First-principles data

CrRh3 (Pm-3m) was studied in LDA, where its mean atomic volume equals 12.8 Å³/atom.